tetragonal LaAu4In2 in I4/mmm, no. 139 by r2SCAN -> enthalpy of formation -0.57 eV atom⁻¹
orthorhombic Bi2SeS2 in Pnma, no. 62 by r2SCAN+D4 -> enthalpy of formation -0.44 eV atom⁻¹
orthorhombic CdIn2GeN4 in Pmn21, no. 31 by r2SCAN -> enthalpy of formation -0.11 eV atom⁻¹
NaCa2IO6 in P21/c by r2SCAN+rVV10 -> enthalpy of formation -2.05 eV atom⁻¹
monoclinic Ba3Sn2P4 in P21/c, no. 14 by r2SCAN+rVV10 -> enthalpy of formation -0.96 eV atom⁻¹
tetragonal MgTi4N5 in I4/m, no. 87 by r2SCAN -> enthalpy of formation -1.81 eV atom⁻¹
monoclinic Cd2Ge2As3N in C2, no. 5 by r2SCAN -> enthalpy of formation -0.04 eV atom⁻¹
monoclinic Ti5NbC3 in C2/m, no. 12 by r2SCAN -> enthalpy of formation -0.71 eV atom⁻¹
orthorhombic SiSe in Pnma, no. 62 by r2SCAN+rVV10 -> enthalpy of formation -0.15 eV atom⁻¹
tetragonal Cu2BeGeSe4 in I-4, no. 82 by r2SCAN+rVV10 -> enthalpy of formation -0.45 eV atom⁻¹
alpha-BiNbO4 by r2SCAN -> enthalpy of formation -2.30 eV atom⁻¹
α-CsSO2F by r2SCAN+rVV10 -> enthalpy of formation -1.97 eV atom⁻¹
cubic ordered Cd0.125Zn0.875Se in F-43m, no. 216 by r2SCAN -> enthalpy of formation -0.83 eV atom⁻¹
tetragonal Ag2GaAlS4 in I-4, no. 82 by r2SCAN -> enthalpy of formation -0.77 eV atom⁻¹
Sc5Zr3N8 in R-3m by r2SCAN -> enthalpy of formation -2.13 eV atom⁻¹
orthorhombic Y2Ni3Si5 in Ibam, no. 72 by r2SCAN -> enthalpy of formation -0.81 eV atom⁻¹
SrAl3Si in I4mm by r2SCAN -> enthalpy of formation -0.26 eV atom⁻¹
cubic V6AlGe in Pm-3, no. 200 by r2SCAN+rVV10 -> enthalpy of formation -0.28 eV atom⁻¹
tetragonal Ni6InTe2 in I4mm, no. 107 by r2SCAN -> enthalpy of formation -0.11 eV atom⁻¹
La3Pb in Pm-3m by r2SCAN -> enthalpy of formation -0.49 eV atom⁻¹
tetragonal ZrCuSiP in P4/nmm, no. 129 by r2SCAN -> enthalpy of formation -0.79 eV atom⁻¹
hexagonal Hf2ZnN in P63/mmc, no. 194 by r2SCAN -> enthalpy of formation -1.04 eV atom⁻¹
rhombohedral Ta2NiBe16 in R3m, no. 160 by r2SCAN -> enthalpy of formation -0.25 eV atom⁻¹
orthorhombic Y6Cu2In in Immm, no. 71 by r2SCAN -> enthalpy of formation -0.27 eV atom⁻¹